Computed values

r²SCAN-D4//ωB97X-D3(BJ) gives the gas-phase oxidative addition RhCp(CO) + CH3CH2I → Rh(C2H5)CpI(CO) (remark: the same calculation in ωB97M-V missed its lab check on activation energies; backside and radical paths weren't searched) a H(TS) − H(separated reactants) at 298 K on the singlet (S = 0) surface of -47.6 kJ/mol. CCSD(T)//PBE0-D3(BJ) gives the gas-phase reaction Te(NEtMe)2 + H2O → Te(NEtMe)(OH) + HNEtMe (remark: not checked against measurements; the barrier from the reactants' complex may be much higher) a Δ‡H (one step, 298 K, from separated reactants) of 35.8 kJ/mol. PBE0-D3(BJ)//ωB97X-D3(BJ) gives the gas-phase reaction of Zn(C2H5)2 with CH3CH(CH3)OH to form Zn(CH3CH(CH3)O)(C2H5) by proton transfer and C2H6 elimination (remark: the same calculation in ωB97M-V missed its lab check on activation energies) a H(TS) − H(separated reactants) at 298 K on the singlet (S = 0) surface of 49.2 kJ/mol. PBE0-D3(BJ)//ωB97X-D3(BJ) predicts that the gas-phase oxidative addition Rh(acac)(CO) + NH3 → RhH(acac)(NH2)(CO) (acac: acetylacetonate) (remark: the same calculation in ωB97M-V missed its lab check on activation energies) has a H(TS) − H(separated reactants) at 298 K on the singlet (S = 0) surface of -7.3 kJ/mol. rev-vdW-DF2//PBE0-D3(BJ) predicts that the gas-phase reaction Al(dmap)(CH3)2 → Al(CH3N(CH2)CH2CH(CH3)O)(CH3) + CH4 (dmap: 1-dimethylamino-2-propoxide) (remark: the same calculation in ωB97M-V missed its lab check on main-group barriers) has an activation enthalpy of an individual reaction step at 298 K of 216.4 kJ/mol. CCSD(T)//PBE0-D3(BJ) predicts that the gas-phase reaction Al(CH3CH(CH2)CH3)2(CH2CHCH2) → AlH(CH3CH(CH2)CH3)(CH2CHCH2) + CH3C(CH2)CH3 (remark: the same calculation in ωB97M-V missed its lab check on main-group barriers; a bond opens before this saddle, over an unknown barrier) has an activation enthalpy of an individual reaction step at 298 K of 111.2 kJ/mol. ωB97M-V//ωB97X-D3(BJ) predicts that the gas-phase ligand-exchange reaction SiF4 + SiH3N(CH3)2 → SiF3N(CH3)2 + SiH3F (remark: not checked against measurements) has a H(TS) − H(separated reactants) at 298 K on the singlet (S = 0) surface of 30.8 kJ/mol. PBE0-D3(BJ)//ωB97X-D3(BJ) predicts that the gas-phase abstraction Al(C2H5)3 + OH → Al(C2H4)(C2H5)2 + H2O (remark: the same calculation in ωB97M-V missed its lab check on activation energies; the saddle lies below the separated products) has an enthalpic barrier at 298 K from infinitely separated reactants along the doublet reaction path of -178.6 kJ/mol. CCSD(T)//ωB97X-D3(BJ) gives the vapor-phase conversion of RhCl(PF3)2 into RhH(NH2)Cl(PF3)2 via NH3 oxidative addition (remark: the same calculation in ωB97M-V missed its lab check on activation energies; its basis overbinds saddles with such heavy atoms, so the barrier is probably too low) a H(TS) − H(separated reactants) at 298 K on the singlet (S = 0) surface of 42.5 kJ/mol. CCSD(T)//ωB97X-D3(BJ) gives the homogeneous gas-phase silylation step SiHCl3 + SiH4 → SiH3SiCl3 + H2 (remark: not checked against measurements) a H(TS) − H(separated reactants) at 298 K on the singlet (S = 0) surface of 300.6 kJ/mol. PBE0-D3(BJ) gives the gas-phase reaction SiMe2Cl2 + NH3 → SiMeCl2(NH2) + CH4 (remark: not checked against measurements; the barrier from the reactants' complex may be much higher) a Δ‡H (one step, 298 K, from separated reactants) of 186.8 kJ/mol and a ΔS‡ (298 K, 1 bar), one step, relative to separated reactants of -141 J/(mol K). r²SCAN-D4//ωB97X-D3(BJ) predicts that the homogeneous gas-phase silylation step SiHCl3 + SiH4 → SiH3SiHCl2 + HCl (remark: not checked against measurements) has a H(TS) − H(separated reactants) at 298 K on the singlet (S = 0) surface of 227.1 kJ/mol. r²SCAN-D4//ωB97X-D3(BJ) predicts that the gas-phase reaction MoOF4 + cyclo[NHSiH2NHSiH2] → MoO(NHSiH2NHSiH2F)F3 (second reactant: a molecular model of a silazane ring of two Si; surface modeled: silicon nitride) (remark: not checked against measurements; a structure keeps a stray imaginary mode) has a H(TS) − H(separated reactants) at 298 K on the singlet (S = 0) surface of -36.4 kJ/mol. r²SCAN-D4//ωB97X-D3(BJ) gives the O-transfer channel of the gas-phase CrO2Cl2 + CO reaction leading to CrOCl2 + CO2 (remark: the same calculation in ωB97M-V missed its lab check on activation energies; spin-contaminated) a H(TS) − H(separated reactants) at 298 K on the singlet (S = 0) surface of 58.3 kJ/mol. PBE0-D3(BJ)//ωB97X-D3(BJ) predicts that the gas-phase abstraction WO2Cl2 + CH3 → WO2Cl + CH3Cl (remark: the same calculation in ωB97M-V missed its lab check on activation energies; the saddle lies below the separated products; strong spin-orbit coupling is left out) has an enthalpic barrier at 298 K from infinitely separated reactants along the doublet reaction path of 48.7 kJ/mol. ωB97M-V//PBE0-D3(BJ) gives the gas-phase reaction PH2(NiPr2) → PH + HNiPr2 (remark: not checked against measurements; the products need a change of spin) a single-step barrier height in enthalpy at 298 K of 215.0 kJ/mol, a single-step barrier height in Gibbs free energy at 298 K and 1 bar of 216 kJ/mol, a single-step barrier height in Gibbs free energy at 500 K and 1 bar of 215 kJ/mol and a single-step barrier height in Gibbs free energy at 700 K and 1 bar of 215 kJ/mol. r²SCAN-D4//ωB97X-D3(BJ) predicts that the gas-phase reaction HfCpCl3 + Si(OCH3)(OSiH3)3 → Hf(CH3O)Cl3 + Si(OSiH3)3(cyclo[CHCHCHCHCH]) (second reactant: a molecular model of a methoxy group; surface modeled: silica) (remark: not checked against measurements; another of the model's groups binds in the highest saddle, which may lie too low) has a H(TS) − H(separated reactants) at 298 K on the singlet (S = 0) surface of 149.1 kJ/mol. r²SCAN-D4//PBE0-D3(BJ) gives the gas-phase reaction WCl6 + H2O → WCl5(OH) + HCl (remark: not checked against measurements; the barrier from the reactants' complex may be much higher) a Δ‡H (one step, 298 K, from separated reactants) of 79.6 kJ/mol. ωB97M-V//ωB97X-D3(BJ) gives the homogeneous gas-phase silylation step Hf(CH3O)4 + Si2H6 → Hf(CH3O)3(SiH3) + SiH3OCH3 (remark: not checked against measurements) a H(TS) − H(separated reactants) at 298 K on the singlet (S = 0) surface of 76.5 kJ/mol. PBE0-D3(BJ)//ωB97X-D3(BJ) gives the homogeneous gas-phase silylation step WF6 + SiH2Cl2 → W(SiHCl2)F5 + HF (remark: not checked against measurements) a H(TS) − H(separated reactants) at 298 K on the singlet (S = 0) surface of 199.8 kJ/mol. CCSD(T)//PBE0-D3(BJ) predicts that the gas-phase reaction BiCl3 + H2O → BiCl2(OH) + HCl (remark: not checked against measurements; the saddle lies below the separated products; the barrier from the reactants' complex may be much higher) has a Δ‡H (one step, 298 K, from separated reactants) of 38.8 kJ/mol. ωB97M-V//PBE0-D3(BJ) gives the gas-phase reaction Ru(dmpd)2 + NH3 → Ru(dmpd)(NH2) + Hdmpd (dmpd: 2,4-dimethylpentadienyl) (remark: not checked against measurements; the saddle lies below the separated products; the barrier from the reactants' complex may be much higher) a Δ‡H (one step, 298 K, from separated reactants) of 87.2 kJ/mol, a single-step activation free energy from separated reactants at 298 K and 1 bar of 134 kJ/mol, a single-step activation free energy from separated reactants at 500 K and 1 bar of 166 kJ/mol and a single-step activation free energy from separated reactants at 700 K and 1 bar of 198 kJ/mol. ωB97M-V//PBE0-D3(BJ) gives the gas-phase reaction AsMe3 + H2O → AsMe2(OH) + CH4 (remark: not checked against measurements; the barrier from the reactants' complex may be much higher) a Δ‡H (one step, 298 K, from separated reactants) of 249.5 kJ/mol, a single-step activation free energy from separated reactants at 298 K and 1 bar of 290 kJ/mol, a single-step activation free energy from separated reactants at 500 K and 1 bar of 319 kJ/mol and a single-step activation free energy from separated reactants at 700 K and 1 bar of 346 kJ/mol. CCSD(T)//PBE0-D3(BJ) gives the gas-phase reaction WO2Br2 + SiH4 → WO2HBr + SiH3Br (remark: not checked against measurements) a Δ‡H (one step, 298 K, from separated reactants) of 109.9 kJ/mol.